Calculated properties

triclinic Pd2 Sn2 Sr1 (P-1) / PBEsol / average volume per atom 23 Å^3/atom
triclinic As1 Br1 S1 (P-1), at a pressure of 2 GPa / LDA / theoretical minimum direct energy gap 1.282 eV
tetragonal Ag1 Sc1 Se4 Si1 (I-4) / HSE06 / electron band mass 0.72 m_0
cubic N1 Ni3 Sn1 (Pm-3m) / vdW-DF3-opt2 / average volume per atom 12 Å^3/atom
tetragonal Pd3 Pt2 (I4/mmm) / r2SCAN-L / theoretical E_gap 0.0 eV
AlB2-type ZrB2 (P6/mmm) / r2SCAN / unit-cell parameter a 3.168 Å / c lattice constant 3.551 Å / density ρ 6.073 g cm⁻³ / mean NN distance 2.069 Å / mean interatomic distance between zirconium and its 12 nearest neighbouring atoms 2.549 Å; vs lab value: a = 3.17 Å (AlB2 type), density = 6.1 g/cm³ (theoretical density)
Cs2RbSbF6 (Fm-3m) / r2SCAN / heat of formation -2.8 eV atom⁻¹
CsYSe2 (R-3m) / r2SCAN / lowest optical-branch frequency at the BZ center (negative for an imaginary mode) 57.41 cm⁻¹ / mean phonon thermal conductivity κph at a temperature of 300 K 2.765 W m⁻¹ K⁻¹ / κL perpendicular to c at 300 K 3.178 W m⁻¹ K⁻¹ / lattice thermal conductivity κL along c at 300 K 1.938 W m⁻¹ K⁻¹ / κl,avg (300 K, no isotope scattering) 2.786 W m⁻¹ K⁻¹
SrMg3Cd2 (P6/mmm) / PBEsol / elastic stiffness c33 82.32 GPa / elastic stiffness c44 24.99 GPa / orientationally averaged unscreened plasma frequency 5.130 eV / Drude plasma frequency for light polarized along c 5.369 eV / direction-averaged resistivity scaling figure of merit (ρ0λ) 14.27 10⁻¹⁶ Ω m² / ρ × λ parallel to the c axis 14.20 10⁻¹⁶ Ω m²
tetragonal In2 N4 Sc1 Y1 (P-42m) / PBEsol / average volume per atom 16 Å^3/atom
orthorhombic Fe2 Ge4 Ir1 Ru1 Sr2 (C222) / LDA / electronic density of states near the Fermi level (within about 0.4 eV) 0.798 states/eV per atom / spin polarization near the Fermi level -48.38 % / largest atomic spin magnetic moment 1.539 μ_B
MnMo3S8 (R-3m) / rVV10 / heat of formation -0.7 eV atom⁻¹
wolframite-type scandium orthotantalate (P2/c), uniaxial [010] strain of -3%, laterally clamped / HSE06 / theoretical E_gap 5.9 eV
La2LuSnN (P4/mmm) / TM (remark: doubtful: the cell isn't fully relaxed) / average volume per atom 24 Å^3/atom
Fr2LuAgBr6 (Fm-3m) / PBEsol / theoretical E_gap 2.8 eV
tetragonal Sc3 Zn1 (I4/mmm) / AM05 / average volume per atom 21 Å^3/atom